Calculated properties

HSE06 predicts that Al on Si's site near the interface of nitrided SiO2 on the polar faces of 4H-SiC (5.8 Å into the 4H-SiC from interface 1, the Si face, (0001), of 4H-SiC against nitrided SiO2) (remark: one site in one model; shallow levels aren't counted) has a thermodynamically stable charge state with E_F at the 4H-SiC valence band maximum of 0.00 e and a stable charge state for E_F at the 4H-SiC conduction band minimum of -1 e.